1. dimerized silicon (100)-(2×1) with one Si–H bond per dimer atom, reaction Si-H* + AlMe2Cl → Si-AlMeCl* + CH4 (ligand exchange on a hydrogen-ended surface), lateral cell size 1.18 nm²: RPBE//r2SCAN+rVV10 (remark: not checked against measurements) pre-reaction adsorption energy (negative = energetically favorable) 0.19 eV, overall reaction energy ΔE (isolated reactants → isolated products) -0.36 eV, E(adsorbed products before desorption) − E(separated reactants) -0.14 eV, energy required to desorb the gaseous product -0.22 eV
2. SiO2(101) (α-cristobalite) with a surface hydroxyl density of 4.9 nm⁻² in the form of single silanols, etch step (*O)3SiF + CH2F2(g) → (*O)2SiF2 + *OCH2F (CH2F2 breaking the Si-O back bond), A = 1.63 nm² per surface cell: HSE06-D3(BJ)//r2SCAN+rVV10 (remark: not checked against measurements) adsorption energy of the reactant in the initial state, negative when bound -0.36 eV, energy of reaction, separated reactants to product 0.36 eV